DFT results

compound; symmetry; case; functional; remark; result
LiCu2Ge; Fm-3m; r2SCAN structure; LAK; -; "Sharvin conductance per unit area through the (001) plane 0.800 ×10¹⁵ S/m²; Sharvin conductance per unit area through the (110) plane 0.787 ×10¹⁵ S/m²; Sharvin conductance per unit area through the (111) plane 0.806 ×10¹⁵ S/m²"
MgZn2-type KPb2; -; structure optimized with r2SCAN; LAK; -; "Sharvin conductance per unit area through the (0001) plane 0.303 ×10¹⁵ S/m²; Sharvin conductance per unit area through the (10-10) plane 0.322 ×10¹⁵ S/m²; Sharvin conductance per unit area through the (11-20) plane 0.342 ×10¹⁵ S/m²; Sharvin conductance per unit area through the (10-11) plane 0.343 ×10¹⁵ S/m²"
tetragonal LaMgSi2; No. 141; structure optimized with r2SCAN; LAK; -; "Sharvin conductance per unit area through the (001) plane 0.129 ×10¹⁵ S/m²; Sharvin conductance per unit area through the (100) plane 0.248 ×10¹⁵ S/m²; Sharvin conductance per unit area through the (110) plane 0.249 ×10¹⁵ S/m²; Sharvin conductance per unit area through the (101) plane 0.248 ×10¹⁵ S/m²; Sharvin conductance per unit area through the (111) plane 0.249 ×10¹⁵ S/m²"
hexagonal Na; No. 194; structure optimized with r2SCAN; DFT (r2SCAN); -; "Sharvin conductance per unit area through the (0001) plane 0.525 ×10¹⁵ S/m²; Sharvin conductance per unit area through the (10-10) plane 0.525 ×10¹⁵ S/m²; Sharvin conductance per unit area through the (11-20) plane 0.525 ×10¹⁵ S/m²; Sharvin conductance per unit area through the (10-11) plane 0.524 ×10¹⁵ S/m²"
tetragonal BaMgGe; No. 129; structure optimized with r2SCAN; DFT (r2SCAN); its Fermi surface is small, so slight doping could change this greatly; "Sharvin conductance per unit area through the (001) plane 0.0312 ×10¹⁵ S/m²; Sharvin conductance per unit area through the (100) plane 0.0524 ×10¹⁵ S/m²; Sharvin conductance per unit area through the (110) plane 0.0501 ×10¹⁵ S/m²; Sharvin conductance per unit area through the (101) plane 0.0473 ×10¹⁵ S/m²; Sharvin conductance per unit area through the (111) plane 0.0484 ×10¹⁵ S/m²"
cubic AgTe3; No. 229; structure optimized with r2SCAN; hybrid DFT (HSE06); "without dispersion, so weakly bound layers or chains may lie too far apart; the lattice has imaginary phonons at 295 K in one or more functionals"; "Sharvin conductance per unit area through the (001) plane 0.478 ×10¹⁵ S/m²; Sharvin conductance per unit area through the (110) plane 0.575 ×10¹⁵ S/m²; Sharvin conductance per unit area through the (111) plane 0.631 ×10¹⁵ S/m²"
tetragonal Na2PdH2; No. 139; structure optimized with r2SCAN; DFT (r2SCAN); -; "Sharvin conductance per unit area through the (001) plane 0.0243 ×10¹⁵ S/m²; Sharvin conductance per unit area through the (100) plane 0.109 ×10¹⁵ S/m²; Sharvin conductance per unit area through the (110) plane 0.114 ×10¹⁵ S/m²; Sharvin conductance per unit area through the (101) plane 0.105 ×10¹⁵ S/m²; Sharvin conductance per unit area through the (111) plane 0.112 ×10¹⁵ S/m²"
Ti5Ge3; P63/mcm; r2SCAN structure; DFT-PBEsol; -; "Sharvin conductance per unit area through the (0001) plane 0.383 ×10¹⁵ S/m²; Sharvin conductance per unit area through the (10-10) plane 0.267 ×10¹⁵ S/m²; Sharvin conductance per unit area through the (11-20) plane 0.268 ×10¹⁵ S/m²; Sharvin conductance per unit area through the (10-11) plane 0.360 ×10¹⁵ S/m²"
tetragonal NbRu; -; structure optimized with r2SCAN; hybrid DFT (HSE06); the lattice has imaginary phonons at 295 K in one or more functionals; "Sharvin conductance per unit area through the (001) plane 1.42 ×10¹⁵ S/m²; Sharvin conductance per unit area through the (100) plane 1.17 ×10¹⁵ S/m²; Sharvin conductance per unit area through the (110) plane 1.18 ×10¹⁵ S/m²; Sharvin conductance per unit area through the (101) plane 1.38 ×10¹⁵ S/m²; Sharvin conductance per unit area through the (111) plane 1.35 ×10¹⁵ S/m²"
tetragonal NaAlGe; No. 129; structure optimized with r2SCAN; hybrid DFT (HSE06); -; "Sharvin conductance per unit area through the (001) plane 0.0159 ×10¹⁵ S/m²; Sharvin conductance per unit area through the (100) plane 0.0778 ×10¹⁵ S/m²; Sharvin conductance per unit area through the (110) plane 0.0872 ×10¹⁵ S/m²; Sharvin conductance per unit area through the (101) plane 0.0699 ×10¹⁵ S/m²; Sharvin conductance per unit area through the (111) plane 0.0814 ×10¹⁵ S/m²"
LaI; P63/mmc; r2SCAN structure; DFT (r2SCAN); "the structure isn't fully relaxed; without dispersion, so weakly bound layers or chains may lie too far apart"; "Sharvin conductance per unit area through the (0001) plane 0.117 ×10¹⁵ S/m²; Sharvin conductance per unit area through the (10-10) plane 0.256 ×10¹⁵ S/m²; Sharvin conductance per unit area through the (11-20) plane 0.260 ×10¹⁵ S/m²; Sharvin conductance per unit area through the (10-11) plane 0.245 ×10¹⁵ S/m²"
orthorhombic Ti3Pt5; No. 72; r2SCAN cell and atomic positions, with b > c > a; LAK; -; Sharvin conductance per unit area through the (111) plane 0.382 ×10¹⁵ S/m²
orthorhombic ScGe2; No. 63; crystal structure from r2SCAN, cell edges c, a, b in order of increasing length; r²SCAN+SOC; -; "Sharvin conductance per unit area through the (001) plane 0.705 ×10¹⁵ S/m²; Sharvin conductance per unit area through the (100) plane 0.592 ×10¹⁵ S/m²; Sharvin conductance per unit area through the (010) plane 0.437 ×10¹⁵ S/m²; Sharvin conductance per unit area through the (110) plane 0.586 ×10¹⁵ S/m²; Sharvin conductance per unit area through the (101) plane 0.630 ×10¹⁵ S/m²; Sharvin conductance per unit area through the (011) plane 0.700 ×10¹⁵ S/m²"
hexagonal LiPd; No. 187; -; LAK; not checked against measurements; "Sharvin conductance per unit area through the (0001) plane 0.284 ×10¹⁵ S/m²; Sharvin conductance per unit area through the (10-10) plane 0.692 ×10¹⁵ S/m²; Sharvin conductance per unit area through the (11-20) plane 0.741 ×10¹⁵ S/m²; Sharvin conductance per unit area through the (10-11) plane 0.627 ×10¹⁵ S/m²; orientation-averaged ballistic conductance per unit area 0.614 ×10¹⁵ S/m²"
Ti2Pd3; Cmcm; r2SCAN structure, axes c < b < a; DFT (r2SCAN); -; "Sharvin conductance per unit area through the (001) plane 0.486 ×10¹⁵ S/m²; Sharvin conductance per unit area through the (100) plane 0.379 ×10¹⁵ S/m²; Sharvin conductance per unit area through the (010) plane 0.461 ×10¹⁵ S/m²; Sharvin conductance per unit area through the (110) plane 0.456 ×10¹⁵ S/m²; Sharvin conductance per unit area through the (101) plane 0.482 ×10¹⁵ S/m²; Sharvin conductance per unit area through the (011) plane 0.483 ×10¹⁵ S/m²"
TaSiAs; P4/nmm; r2SCAN structure; DFT-PBEsol; -; "Sharvin conductance per unit area through the (001) plane 0.244 ×10¹⁵ S/m²; Sharvin conductance per unit area through the (100) plane 0.221 ×10¹⁵ S/m²; Sharvin conductance per unit area through the (110) plane 0.218 ×10¹⁵ S/m²; Sharvin conductance per unit area through the (101) plane 0.243 ×10¹⁵ S/m²; Sharvin conductance per unit area through the (111) plane 0.235 ×10¹⁵ S/m²"
tetragonal KCu4Se3; No. 123; structure optimized with r2SCAN; r²SCAN+SOC; -; "Sharvin conductance per unit area through the (001) plane 0.0996 ×10¹⁵ S/m²; Sharvin conductance per unit area through the (100) plane 0.285 ×10¹⁵ S/m²; Sharvin conductance per unit area through the (110) plane 0.267 ×10¹⁵ S/m²; Sharvin conductance per unit area through the (101) plane 0.270 ×10¹⁵ S/m²; Sharvin conductance per unit area through the (111) plane 0.260 ×10¹⁵ S/m²"
fcc Ca; Fm-3m; -; DFT-PBEsol; not checked against measurements; "Sharvin conductance per unit area through the (001) plane 0.640 ×10¹⁵ S/m²; Sharvin conductance per unit area through the (110) plane 0.577 ×10¹⁵ S/m²; Sharvin conductance per unit area through the (111) plane 0.579 ×10¹⁵ S/m²; orientation-averaged ballistic conductance per unit area 0.597 ×10¹⁵ S/m²"
orthorhombic TiNiGe; No. 62; geometry optimized at the r²SCAN level, axis convention b < a < c; hybrid DFT (HSE06); its Fermi surface is small, so slight doping could change this greatly; "Sharvin conductance per unit area through the (001) plane 0.0406 ×10¹⁵ S/m²; Sharvin conductance per unit area through the (100) plane 0.0315 ×10¹⁵ S/m²; Sharvin conductance per unit area through the (010) plane 0.0635 ×10¹⁵ S/m²; Sharvin conductance per unit area through the (110) plane 0.0580 ×10¹⁵ S/m²; Sharvin conductance per unit area through the (101) plane 0.0361 ×10¹⁵ S/m²; Sharvin conductance per unit area through the (011) plane 0.0593 ×10¹⁵ S/m²"
tetragonal Cu3AsSe4; No. 121; structure optimized with r2SCAN; DFT-PBEsol; -; "Sharvin conductance per unit area through the (001) plane 0.180 ×10¹⁵ S/m²; Sharvin conductance per unit area through the (100) plane 0.206 ×10¹⁵ S/m²; Sharvin conductance per unit area through the (110) plane 0.203 ×10¹⁵ S/m²; Sharvin conductance per unit area through the (101) plane 0.196 ×10¹⁵ S/m²; Sharvin conductance per unit area through the (111) plane 0.199 ×10¹⁵ S/m²"
hexagonal SrIn2; No. 194; structure optimized with r2SCAN; DFT (r2SCAN); -; "Sharvin conductance per unit area through the (0001) plane 0.0447 ×10¹⁵ S/m²; Sharvin conductance per unit area through the (10-10) plane 0.0780 ×10¹⁵ S/m²; Sharvin conductance per unit area through the (11-20) plane 0.0786 ×10¹⁵ S/m²; Sharvin conductance per unit area through the (10-11) plane 0.0725 ×10¹⁵ S/m²"
Mo5Ge3; I4/mcm; r2SCAN structure; DFT (r2SCAN); -; "Sharvin conductance per unit area through the (001) plane 0.501 ×10¹⁵ S/m²; Sharvin conductance per unit area through the (100) plane 0.430 ×10¹⁵ S/m²; Sharvin conductance per unit area through the (110) plane 0.399 ×10¹⁵ S/m²; Sharvin conductance per unit area through the (101) plane 0.481 ×10¹⁵ S/m²; Sharvin conductance per unit area through the (111) plane 0.470 ×10¹⁵ S/m²"
cubic LuB12; No. 225; structure optimized with r2SCAN; DFT-PBEsol; -; "Sharvin conductance per unit area through the (001) plane 0.362 ×10¹⁵ S/m²; Sharvin conductance per unit area through the (110) plane 0.414 ×10¹⁵ S/m²; Sharvin conductance per unit area through the (111) plane 0.425 ×10¹⁵ S/m²"
WCoB; Pnma; r2SCAN structure, axes b < a < c; LAK; -; "Sharvin conductance per unit area through the (001) plane 0.162 ×10¹⁵ S/m²; Sharvin conductance per unit area through the (100) plane 0.158 ×10¹⁵ S/m²; Sharvin conductance per unit area through the (010) plane 0.239 ×10¹⁵ S/m²; Sharvin conductance per unit area through the (110) plane 0.221 ×10¹⁵ S/m²; Sharvin conductance per unit area through the (101) plane 0.169 ×10¹⁵ S/m²; Sharvin conductance per unit area through the (011) plane 0.233 ×10¹⁵ S/m²"
B20 RhSi; No. 198; structure optimized with r2SCAN; hybrid DFT (HSE06); -; "Sharvin conductance per unit area through the (001) plane 0.0782 ×10¹⁵ S/m²; Sharvin conductance per unit area through the (110) plane 0.0803 ×10¹⁵ S/m²; Sharvin conductance per unit area through the (111) plane 0.0812 ×10¹⁵ S/m²"
hexagonal InNbS2; No. 187; structure optimized with r2SCAN; DFT-PBEsol; -; "Sharvin conductance per unit area through the (0001) plane 0.214 ×10¹⁵ S/m²; Sharvin conductance per unit area through the (10-10) plane 0.303 ×10¹⁵ S/m²; Sharvin conductance per unit area through the (11-20) plane 0.298 ×10¹⁵ S/m²; Sharvin conductance per unit area through the (10-11) plane 0.305 ×10¹⁵ S/m²"
YPtP; P-6m2; r2SCAN structure; DFT (r2SCAN); -; "Sharvin conductance per unit area through the (0001) plane 0.402 ×10¹⁵ S/m²; Sharvin conductance per unit area through the (10-10) plane 0.389 ×10¹⁵ S/m²; Sharvin conductance per unit area through the (11-20) plane 0.386 ×10¹⁵ S/m²; Sharvin conductance per unit area through the (10-11) plane 0.444 ×10¹⁵ S/m²"
hexagonal LuCuSn; No. 194; structure optimized with r2SCAN; hybrid DFT (HSE06); -; "Sharvin conductance per unit area through the (0001) plane 0.211 ×10¹⁵ S/m²; Sharvin conductance per unit area through the (10-10) plane 0.306 ×10¹⁵ S/m²; Sharvin conductance per unit area through the (11-20) plane 0.313 ×10¹⁵ S/m²; Sharvin conductance per unit area through the (10-11) plane 0.300 ×10¹⁵ S/m²"
orthorhombic CaPdSn; No. 62; geometry optimized at the r²SCAN level, axis convention b < a < c; DFT (r2SCAN); -; "Sharvin conductance per unit area through the (001) plane 0.387 ×10¹⁵ S/m²; Sharvin conductance per unit area through the (100) plane 0.281 ×10¹⁵ S/m²; Sharvin conductance per unit area through the (010) plane 0.400 ×10¹⁵ S/m²; Sharvin conductance per unit area through the (110) plane 0.370 ×10¹⁵ S/m²; Sharvin conductance per unit area through the (101) plane 0.363 ×10¹⁵ S/m²; Sharvin conductance per unit area through the (011) plane 0.418 ×10¹⁵ S/m²"
hexagonal Hg; No. 191; structure optimized with r2SCAN; r²SCAN+SOC; the lattice has imaginary phonons at 295 K in one or more functionals; "Sharvin conductance per unit area through the (0001) plane 0.216 ×10¹⁵ S/m²; Sharvin conductance per unit area through the (10-10) plane 0.271 ×10¹⁵ S/m²; Sharvin conductance per unit area through the (11-20) plane 0.271 ×10¹⁵ S/m²; Sharvin conductance per unit area through the (10-11) plane 0.237 ×10¹⁵ S/m²"
CrB-type TaB; -; -; LAK; not checked against measurements; "Sharvin conductance per unit area through the (001) plane 0.554 ×10¹⁵ S/m²; Sharvin conductance per unit area through the (100) plane 0.440 ×10¹⁵ S/m²; Sharvin conductance per unit area through the (010) plane 0.545 ×10¹⁵ S/m²; Sharvin conductance per unit area through the (110) plane 0.456 ×10¹⁵ S/m²; Sharvin conductance per unit area through the (101) plane 0.482 ×10¹⁵ S/m²; Sharvin conductance per unit area through the (011) plane 0.555 ×10¹⁵ S/m²"
tetragonal Hf3Ge2; No. 127; structure optimized with r2SCAN; DFT-PBEsol; -; "Sharvin conductance per unit area through the (001) plane 0.555 ×10¹⁵ S/m²; Sharvin conductance per unit area through the (100) plane 0.462 ×10¹⁵ S/m²; Sharvin conductance per unit area through the (110) plane 0.438 ×10¹⁵ S/m²; Sharvin conductance per unit area through the (101) plane 0.551 ×10¹⁵ S/m²; Sharvin conductance per unit area through the (111) plane 0.538 ×10¹⁵ S/m²"